Calculated properties

GGA-PBE run on SiGeCOS [Cc] finished: excess enthalpy over a mechanical mixture of Cc Ge2COS and Cc Si2COS = 10.84 meV per atom
LDA run on trigonal Te, (0001) surface plane, thickness t = 11.9 Å finished: IP = 5.35 eV [experiment: Te (P3121): ionisation energy = 4.9 eV (sum of gap and electron affinity)]
PBEsol+D3(BJ) run on Zn4S3Se [P3m1], neutral Zn vacancy (site 4 of 4), 32-atom cell (remark: doubtful: the moment doesn't fit the electron count, so bands are partly filled on this k-mesh) finished: net magnetic moment of the simulation cell (spin only) = 0.768 μB, maximum atom-resolved spin moment = 0.161 μB
GGA-PBEsol run on RbZnCl3 [P63/mmc] finished: formation enthalpy = -1.52 eV atom⁻¹
optB88-vdW run on Ge4H, free-standing 2D crystal finished: E_vac − E_CBM = 4.52 eV
PET-OMat-S (machine-learned potential) run on AlInSc3N5 [Imm2] (remark: without LO-TO splitting) finished: maximum zone-center phonon frequency (no LO-TO splitting) = 655 cm^-1
HSE06 run on Sr2FeH6 [Fm-3m] finished: calculated minimum direct energy gap = 3.794 eV
GGA-PBEsol run on 6R-CaSi2 [R-3m] finished: DOS near EF (about ±0.4 eV) = 0.191 states/eV per atom
GGA-PBE run on PdTiSi2 [Pmn2_1], (100) surface plane, thickness t = 5.9 Å finished: electron work function = 4.43 eV
GGA-PBEsol run on Ge2Si5 [Cm], neutral Ge on the Si site (GeSi) (site 2 of 10), 42-atom host supercell, Si-rich regime (remark: doubtful) finished: formation energy E_f = -0.01 eV
GGA-PBEsol run on Ni2AsI [P-6m2], (11-20) surface, 7.5 Å film (remark: doubtful: it includes the strain energy of another functional's geometry) finished: E_surf = 0.40 J/m2
SevenNet-0 (machine-learned potential) run on ordered MoTe0.5Se1.5, free-standing 2D crystal (remark: doubtful) finished: alloy formation energy referenced to the corresponding MoTe2 and MoSe2 sheets = -4.260 meV per atom
GGA-PBEsol run on Bi2Sb2SeSTe4, free-standing 2D crystal finished: formation enthalpy = -0.21 eV atom⁻¹
SCAN run on SnSi5C6 [P3m1], neutral C-on-Si antisite (site 4 of 5), 36-atom cell, from the pure elements (remark: doubtful: it includes the strain energy of another functional's geometry) finished: formation energy E_f = 4.59 eV
GGA-PBE run on ZnIn2 [I4/mcm], (101) surface, 8.7 Å film finished: electron work function = 3.93 eV
r²SCAN run on cubic InP [F-43m], (110) surface plane, thickness t = 10.4 Å (remark: doubtful: it includes the strain energy of another functional's geometry) finished: E_surf = 0.73 J/m2 [experiment: surface energy = 0.86 J/m² ((110) face, fracture surface energy)]
WC run on beta-AlGaO3, (100) surface plane, thickness t = 17.7 Å finished: IP = 7.03 eV
GGA-PBEsol run on Cu2AgCo [P-6m2], (11-20) surface plane, thickness t = 5.2 Å finished: E_surf = 1.59 J/m2
GGA-PBE run on SnSi2Ge3 [P3m1], (11-20) surface plane, slab thickness 6.1 Å, H-passivated finished: slab thickness between the outermost non-H nuclei = 4.370 Å, d_min (non-H atoms only) = 2.414 Å
PET-MAD-S 1.6 (machine-learned potential) run on Pd [Fm-3m], (001) surface, 13.6 Å film finished: E_surf = 1.74 J/m2 [experiment: Pd (fcc, Fm-3m): mean surface energy = 2.1 J/m²]
r2SCAN+SOC run on Nb4CN2 [I-4m2], neutral Nb vacancy (5-fold site), 35-atom cell finished: DOS near EF (about ±0.4 eV) = 0.412 states/eV per atom
GGA-PBE run on δ-WN [P-6m2], (11-20) surface plane, thickness t = 10.0 Å finished: electron work function = 4.45 eV [experiment: WN (phase not stated): work function = 5 eV]
HSE06@PBE run on HCdOCl [P63mc], (11-20) surface, 9.1 Å film finished: calculated energy band gap = 4.40 eV
GGA-PBE run on ordered W0.25Mo0.75Se2 [P-6m2], neutral Se on the Mo site (SeMo) (site 2 of 2), 36 atoms per supercell finished: net magnetic moment of the simulation cell (spin only) = 0.000 μB, maximum atom-resolved spin moment = 0.000 μB